Simulation summary

## low quartz (silicon(IV) oxide), S_O–V_Si
PBE0 results
remark: S_O–v_Si(-4) may not be converged; v_Si(-4) may not be converged
binding energy (positive if they attract) (S_O(0) + v_Si(-4) → S_O–v_Si(-4)): 1.40 eV

## Nb6Ni16Si7 (space group Fm-3m, cubic), (100) facet, a half layer of Si termination above Nb
r2SCAN results
surface energy: 2.84 J/m²

## AsNbO5 (space group P4/n, tetragonal), Ni_Nb
HSE06 results
remark: further charges may be stable
transition level above valence band (+2/+1): 0.72 eV
transition level below conduction band (+2/+1): 4.12 eV
transition level above valence band (+1/-1): 1.66 eV
transition level below conduction band (+1/-1): 3.17 eV
transition level above valence band (-1/-3): 2.34 eV
transition level below conduction band (-1/-3): 2.50 eV

## diamond (carbon), Mg_C–C_i
HSE06 results
remark: Mg_C–C_i(+2) has rearranged away from the named sites; shallow levels aren't counted
highest stable charge: 2 e

## ferroelectric orthorhombic hafnium(IV) oxide, Mg_Hf–Ti_Hf
r2SCAN results
remark: the host may rearrange around Mg_Hf–Ti_Hf(0); the host may rearrange around Mg_Hf(0)
binding energy (positive if they attract) (Mg_Hf(0) + Ti_Hf(0) → Mg_Hf–Ti_Hf(0)): 0.92 eV

## BaSc2Te4 (space group Pnma, orthorhombic), V_Sc, 4c site at fractional coordinates (0.06, 0.25, 0.39), growth optimized for forming this defect
r2SCAN+rVV10 with HSE06 band edges results
remark: further charges may be stable
formation energy with Fermi level in mid gap: 1.25 eV

## Cr2FeTe4 (space group C2/m, monoclinic), V_Fe×, in the iron-rich limit
r2SCAN results
unrelaxed formation energy: -0.54 eV
change of net moment: -3.6 μB

## MgS3Zn2 (space group Imm2, orthorhombic), S_Zn
r2SCAN with HSE06 band edges results
unpaired electrons (charge +2): 0.00
unpaired electrons (charge +1): 1
unpaired electrons (charge 0): 0.00
unpaired electrons (charge -1): 1
unpaired electrons (charge -2): 0.00

## Ag2CdGeSe3Te (space group Cm, monoclinic), V_Te, defect formation energy minimized over growth conditions
r2SCAN+rVV10 with HSE06 band edges results
remark: further charges may be stable
formation energy with Fermi level in mid gap: 1.48 eV

## titanium nitride bromide (space group Pmmn, orthorhombic)
r2SCAN+rVV10 results
exfoliation energy: 15.9 meV/Å²
exfoliation energy: 35 meV/atom
layer ionisation energy: 6.57 eV
layer electron affinity: 5.67 eV
layer thickness between outermost nuclei: 5.47 Å

## YBiO3 (space group R3c), O vacancy, in the growth that favours it most
r2SCAN with HSE06 band edges results
remark: further charges may be stable
formation energy with Fermi level at valence band top (charge +2): -2.58 eV
formation energy with Fermi level at valence band top (charge +1): 0.03 eV
formation energy with Fermi level at valence band top (charge 0): 2.44 eV

## SrS3 (space group P-421m), interstitial H, in the growth that favours it most
r2SCAN with HSE06 band edges results
formation energy with Fermi level in mid gap: 1.59 eV